## Mo(110) slab with a p(2×1) array of O adatoms in threefold-coordinated hollows (½ monolayer), Cl atom (in Cl3Si; bonded to Si; one of 3 alike) of reacted SiCl4 (split into Cl3Si (on O) and Cl (on Mo)), surface concentration Γ = 0.89 nm⁻²
RPBE ΔSCF on r2SCAN+rVV10 geometries results
remark: not checked against measurements; other products may be lower
Cl 2p3/2 binding energy shift relative to Cl bonded to Si in gas-phase SiCl4 (work function of the adsorbate-free surface added): -1.43 eV

## a-SiO2 (4.1 OH/nm²), reaction O-H* + Ru(EtCp)2 → O-Ru(EtCp)* + EtCpH (Ru(EtCp)2 = bis(ethylcyclopentadienyl)ruthenium) at a full inhibitor layer of (3-aminopropyl)triethoxysilane (bound by APTES + H* → SiC7H18NO2* + C2H6O; 1.4 per nm²), less one molecule per cell,, 1.45 nm² supercell
rev-vdW-DF2//r2SCAN+rVV10 results
remark: not checked against measurements; one patch of a glass that a learned potential made; the slab has a lower form
energy of the transition state with respect to the separated reactants: 1.27 eV
ΔE‡ (from the adsorbed state): 2.35 eV
reaction energy from the separated reactants to the adsorbed products: 0.34 eV
overall reaction energy, separated reactants to separated products: 1.82 eV